Simulation summary

cleavage of the Si-N bond in Si(NH2)(OH)2-NHSiH3 (Si3N4 cluster model) by aqueous HF in the presence of H3PO4, associative route in 1 M pre-associated etchant with 3 extra explicit solvent waters; ωB97M-V/SMD//B3LYP-D4 (remark: this method missed its lab check; the change with temperature is unreliable; probably overstates the barrier, as another protonated group would leave first; ωB97M-V's Si-N barriers are far below those from measured etch rates); Gibbs free energy barrier at 80 °C (largest rise from the reactants or any preceding minimum): 54.7 kJ mol⁻¹; log10 of the Eyring rate constant per bond (s⁻¹) at 80 °C and 1 M preassociated etchant: 4.8; Gibbs free energy barrier at 160 °C (largest rise from the reactants or any preceding minimum): 53.3 kJ mol⁻¹; log10 of the Eyring rate constant per bond (s⁻¹) at 160 °C and 1 M preassociated etchant: 6.5
carbon-doped c-BN (F-43m) (C on 6.25% of B sites, 5.3×10²¹ C atoms per cm³), periodic dopant array, charge state q = 0, cell fixed to the undoped r2SCAN lattice, local symmetry 3m, no SOC; HSE06 on r2SCAN geometries (remark: not checked against measurements; one dopant per cell can't show mixed charge states); ratio of free-carrier concentration in the host bands to dopant concentration: 0.00
gaseous InCl2(Me-amd), name: dichloro(N,N'-dimethylacetamidinato)indium; G0W0@ωB97X-D3(BJ)//ωB97X-D3(BJ) (remark: not checked against measurements); binding energy of occupied level 2, counted from the highest, with levels of like energy grouped: 10.8 eV; binding energy of occupied level 3, counted from the highest, with levels of like energy grouped: 11.0 eV; binding energy of occupied level 4, counted from the highest, with levels of like energy grouped: 11.7 eV; binding energy of occupied level 5, counted from the highest, with levels of like energy grouped: 11.8 eV; binding energy of occupied level 6, counted from the highest, with levels of like energy grouped: 12.6 eV; binding energy of occupied level 7, counted from the highest, with levels of like energy grouped: 13.9 eV
CH3CH(CH)NCHCNC(CH3)CH3* dissociation into CH3C(CH3)NCCHN* and CH3CHCH* on the Co/Si-terminated CoSi2(110) surface; harmonic transition-state theory on r2SCAN+rVV10//rev-vdW-DF2 (remark: the same calculation in rev-vdW-DF2 missed its lab check on barriers); log₁₀ of the forward rate constant k_f (s⁻¹) at 200 °C: 6.0; log₁₀ of the forward rate constant k_f (s⁻¹) at 300 °C: 7.3; log₁₀ of the forward rate constant k_f (s⁻¹) at 400 °C: 8.3; log10 of the site-normalized backward rate constant in s⁻¹ at unit coverages, 300 °C: 2.5
ferroelectric orthorhombic HfO2, vacancy–magnesium defect pair (V_O–Mg_Hf), charge +1, spin 1/2, on the O site with 3 Hf at a mean 2.10 Å, about C1 symmetry, nucleus: O with 2 Hf at 2.14 to 2.24 Å and 1 Mg at 2.24 Å, with the most spin; PBEsol on HSE06 geometries (remark: this charge is never the stable one; the electron may be partly the host's own); ¹⁷O isotropic hyperfine coupling constant: -24.1 MHz; ¹⁷O anisotropic HFCC A_aniso (A∥ = A_iso + 2A_aniso): -89.2 MHz; electric quadrupole interaction constant eQV_zz/h of O-17: -9.36 MHz; ∫(ρ↑ − ρ↓) dV over the atom's Voronoi cell: 0.600 electrons
interstitial oxygen near the interfaces of SiO2 on the polar basal faces of 4H-SiC, 2.2 Å into the 4H-SiC from interface 2, the C face, (000-1), of 4H-SiC against SiO2, bonded to 3 Si at charge +2, bonded to 1 C + 2 Si at charge -2, Fermi level at the VBM of 4H-SiC, against O2 molecules; HSE06 (remark: one site in one model; not checked against measurements); E^f (q = 0): -0.25 eV
interstitial H in amorphous In-Ga-Sn-O with an In:Ga:Sn atomic ratio of 4:1:1, q = +1, hydroxyl with O–Ga = 1.93 Å and O–Sn = 2.23 Å, next O at 2.26 Å from H; r2SCAN (remark: a learned potential made the glass; this method's wavenumbers just missed their lab check); O-H stretching vibration wavenumber without anharmonic correction: 3642 cm-1; oxygen–hydrogen bond length: 0.973 Å; q_Bader(H): 0.60 e
Rh(CH2CHCH2)3 adsorbed on the Rh(111) surface precovered with 3.8 × 10^14 N atoms/cm², slab cell with a surface area of 1.57 nm²; RPBE//rev-vdW-DF2 (remark: the same calculation in rev-vdW-DF2 missed its lab check on clean surfaces); adsorbate binding energy (negative = attractive): 0.09 eV
(0001)-oriented beta-Si3N4 with surface concentrations of 6.0 NH2/nm2 and 6.0 NH/nm2, reaction N-Ti(NMe2)3* + N2H4 → N-Ti(NMe2)2(NHNH2)* + HNMe2 (co-reactant's ligand exchange; following N-H* + Ti(NMe2)4 → N-Ti(NMe2)3* + HNMe2; the grafted Ti is bonded to one NH of the surface), A_cell = 1.50 nm²; r2SCAN+rVV10 (remark: not checked against measurements); E_ads before reaction (negative = bound): -0.71 eV; E(separated products) − E(separated reactants): -0.01 eV; overall reaction energy at the most favourable site found (isolated reactants → isolated products): -0.37 eV; reaction energy from isolated reactants to adsorbed products (before desorption): -0.02 eV; energy change on desorption of the product molecule (adsorbed → gas): 0.01 eV
initially bare Al(100), then modified (added F: 12.6 per nm²), recoil ejection of AlF from the surface, kick along the outward normal to the group AlF as a whole with ligands that it shared with its neighbours, which has 5 Al-F, 2 Al-Al and 1 F-Al bonds to the surface and whose Al lies 1.16 Å below the highest atom, 1.27 nm² cell at 0 K, one trajectory after a recoil of 13.35 eV; r2SCAN molecular dynamics; net restoring force F acting on the recoiling AlF at 72.1 fs: 1.54 eV/Å; net restoring force F acting on the recoiling AlF at 87.09 fs: 2.25 eV/Å; net restoring force F acting on the recoiling AlF at 107.18 fs: 2.61 eV/Å; net restoring force F acting on the recoiling AlF at 141.3 fs: 0.03 eV/Å
Ti5Si3 (space group P6_3/mcm), boron diffusing interstitially; PBEsol on rescaled r2SCAN geometries (remark: not checked against measurements); migration barrier for 3D diffusion without ZPE correction: 3.30 eV; 3D diffusion barrier with r2SCAN zero-point correction: 3.27 eV
uncoated rutile-phase TiO2(110), ordered monolayer of the sulfonic acid C18H38O3S (R-SO3H → RSO3* + H*, R = octadecyl, H* on a surface anion); BEEF-vdW on rev-vdW-DF2 geometries (remark: not checked against measurements; sensitive to the slab's thickness; a small difference, which magnifies errors; at one density or more, not every molecule is bonded to the surface; at one density or more, protons moved, so the layer isn't quite the equation's product); ΔE_rxn per additional molecule for a coverage change from 3.49 to 5.23 nm⁻² (exothermic if negative): -1.2 eV
(0001) face of ruthenium with 25% of its hcp hollows filled by oxygen in a 2×2 superstructure, O atom (bonded to C and Si, and to Ru of the surface; one of 2 alike) of intact adsorbed Si(nPr)(OMe)3, θ = 0.57 nm⁻²; r2SCAN+rVV10; d(O–C): 1.45 Å; d(O–Si): 1.66 Å; r(O_ads–Ru_surf): 2.33 Å; z − z(top heavy atom of the adsorbate-free surface): 1.2 Å
clean Ni(100), etch step Cl2(g) → 2 Cl (each on 4 Ni) (Cl2 breaking its Cl-Cl bond), 0.96 nm² slab cell; RPBE//r2SCAN+rVV10 (remark: not checked against measurements); reaction energy relative to the separated reactants: -3.96 eV
ZB InP, hydrogen–vacancy defect pair (H_i–V_P), charge 0, C2v symmetry, local vibrational mode: the highest of 3, an asymmetric In-H-In stretch; r2SCAN (remark: the cell may be too small; may depend on the cell's size and k-points); proportion of the vibrational mode's kinetic energy localised on the hydrogen of the defect: 0.99; displacement angle θ relative to ⟨110⟩ (defect H): 1 deg
ZrSi2 (space group Cmcm), rhodium diffusing interstitially, lattice parameters ordered b > a > c; r2SCAN (remark: not checked against measurements); migration energy along [100]: 3.19 eV; migration barrier within the (010) plane: 3.22 eV; upper bound on the 3D migration barrier: 5.60 eV; solution energy at the highest saddle point, relative to bulk Rh: 1.77 eV